formula, case, functional, remark, turning-point distance for a collision energy of 300 eV [Å], turning-point distance for a collision energy of 1000 eV [Å], turning-point distance for a collision energy of 3000 eV [Å]
isolated system of one neutral oxygen atom and one neutral tantalum atom, "lowest-energy state found, zero impact parameter, as a function of c.m. collision energy", scalar-relativistic LDA, not checked against measurements, 0.672, 0.4744, 0.323